First-principles data

HfFe2Ge (Fm-3m), (110) surface, 12.5 Å film by DFT (PBEsol) (remark: doubtful) → largest spin moment on one atom 0.603 μB
ordered Ga0.5Al0.5P0.5Sb0.5 (P3m1), neutral antisite Ga on the P sublattice (site 1 of 3), 48-atom host supercell, chemical potentials taken from the elemental phases by DFT (PBEsol) → formation energy 1.91 eV
ordered GeS0.375Te0.625 (Pm), neutral antisite Ge on the S sublattice (site 1 of 3), 32-atom host supercell, chemical potentials taken from the elemental phases by vdW-DF3-opt2 (remark: doubtful: it includes the strain energy of another functional's geometry) → formation energy 1.60 eV
GaBNP, neutral antisite Ga on the B sublattice in a sheet, 32-atom host supercell, chemical potentials taken from the elemental phases by DFT (r2SCAN) (remark: doubtful: it includes the strain energy of another functional's geometry) → formation energy 1.48 eV
Rb2CrF5 (P4/mmm), neutral F interstitial, 32-atom cell by DD-r2SCANH → theoretical widest gap near the Fermi level 6.609 eV, theoretical gap between filled and empty levels 3.554 eV, net spin moment of the cell 1 μB, largest spin moment on one atom 2.572 μB
BaMnRuP2 (I-4m2), (100) slab, 5.8-Å-thick slab by rMS-RPBEl (remark: doubtful: it includes the strain energy of another functional's geometry) → surface energy 1.23 J/m2
tysonite-type BiF3 by DFT (r2SCAN) → formation energy -2.60 eV/atom; vs measured: BiF3 (phase not stated): formation enthalpy -910.8 kJ/mol, or -2.36 eV/atom (298 K)
Zr2NbIn (P4/mmm) by PET-OMAD-S (machine-learned potential) → formation energy -0.21 eV/atom
ordered W0.75Mo0.25S0.75Te1.25 (P1), P dopant on a S site (site 3 of 3), site fraction 1/6 by GAM (remark: doubtful: it includes the strain energy of another functional's geometry) → substitution energy 1.15 eV
ordered Ta0.5Nb0.5VO3 (R3), W dopant on a vanadium site (site 1 of 2), site fraction 1/8 by HISS → net spin moment of the cell 15 μB, largest spin moment on one atom 2.337 μB
FePdSb4 (P21/c), (010) slab, 12.7-Å-thick slab by DFT (PBEsol) → work function 4.28 eV
Cs2TaF2Br4 (C2/m), (110) slab, 18.3-Å-thick slab by r2SCAN+rVV10+SOC → surface energy 0.14 J/m2
Fe3Co4, (001) thin film, slab thickness ca. 10 Å, Miller indices {100} in the underlying cubic lattice, Pd substitution at the outermost Co positions by hybrid DFT (HSE06) → density of states within about 0.2 eV of the Fermi level 0.277 states/eV per atom, spin polarisation near the Fermi level -29.27 %, largest spin moment on one atom 3.478 μB
HfRhAl (Pnma), In substituting for Al, 1 in 8 by DFT (r2SCAN) → lattice constant a 6.335 Å, lattice constant b 4.305 Å, lattice constant c 7.523 Å, mean distance from the doped site to its 4 nearest neighbours 2.681 Å, change in volume per atom 1.552 %
Mg2GeSe4 (I-42m), (101) slab, 5.2-Å-thick slab by DFT (PBEsol) → electron affinity 3.95 eV
In2AlN3 (P-3m1), (11-20) slab, 6.3-Å-thick slab by HISS → theoretical smallest direct gap 0.293 eV
K4HClBr2 (P2/m) by PBE0 → theoretical widest gap near the Fermi level 5.577 eV, theoretical gap between filled and empty levels 5.577 eV
PdNiZn5 (P4/mmm), neutral Zn interstitial, 28-atom cell by r2SCAN+rVV10 → density of states within about 0.4 eV of the Fermi level 0.318 states/eV per atom
Ir2AuZn4 (Cmmm) by hybrid DFT (HSE06) → density of states within about 0.4 eV of the Fermi level 0.220 states/eV per atom
In3Se (R-3m), (10-10) surface, 3.4 Å film by HISS (remark: doubtful: it includes the strain energy of another functional's geometry) → surface energy 0.32 J/m2
Cs2CuNiAs2 (P1) by PBEsol+DMFT → largest lasting moment of a d shell in the paramagnet 0.279 μB, largest instantaneous moment of a d shell 1.030 μB, mass enhancement of the quasiparticles 1.372
ScHf2Al3 (Imma) by PET-OMAD-S (machine-learned potential) → volume 18.5 Å³/atom
MnCoPtGa, (110) thin film, approx. thickness 8 Å, Fe instead of the outermost Co by DFT (r2SCAN) → net magnetic moment 1.58 μB/atom
InAl2BP4 (C2), Ga dopant on a B site, site fraction 1/6 by SevenNet-l3i5 (machine-learned potential) → substitution energy -2.02 eV
Lu4Te3O4 (C2/m) by DFT (r2SCAN) → mean electron effective mass 0.06 m_e
anticotunnite Mg2Si, Cd dopant on a Mg site (13-fold site), site fraction 1/32 by DFT (LDA) (remark: doubtful: it includes the strain energy of another functional's geometry) → substitution energy 0.41 eV
YBiO2I2 (P4mm), neutral Bi self-interstitial, 24-atom simulation cell by HSE06+D3(BJ) (remark: doubtful) → theoretical widest gap near the Fermi level 0.891 eV
SrYBS4 (P21/m), neutral missing B atom, 28-atom simulation cell by DFT (r2SCAN) → theoretical widest gap near the Fermi level 1.843 eV, theoretical gap between filled and empty levels 0.000 eV
Ta2WMn (P4/mmm), (110) slab, 11.0-Å-thick slab by DFT (PBEsol) → mean distance to the nearest neighbour 2.626 Å, distance between the film's outermost nuclei 8.843 Å, shortest distance between two atoms 2.498 Å
CrWB8 (Pmmm) by DFT (LDA) → density of states within about 0.4 eV of the Fermi level 0.132 states/eV per atom
Zn4HfSnO8 (P2/m), neutral missing O atom (next to 1 Sn and 2 Zn), 28-atom simulation cell by hybrid DFT (HSE06) → theoretical widest gap near the Fermi level 2.736 eV, theoretical gap between filled and empty levels 2.736 eV
Sn2Ge7Si7 (Pm), Pb substituting for Sn (next to 3 Ge and 1 Si), 1 in 4 by DFT (r2SCAN) → substitution energy 0.64 eV